| compound | space group | system | functional | result |
|---|---|---|---|---|
| Mo2Co5Rh | Amm2 | biaxially strained by +1% in the (010) plane | DFT-r2SCAN | density of electronic states g(E) within roughly 0.2 eV on either side of the Fermi level 0.646 states/eV per atom; spin polarisation near the Fermi level 19.64 %; maximum spin magnetic moment on a single atom 0.967 Bohr magnetons |
| SrZrSe3 | Pnma | - | DFT-r2SCAN | effective mass of electrons 0.55 m_0 |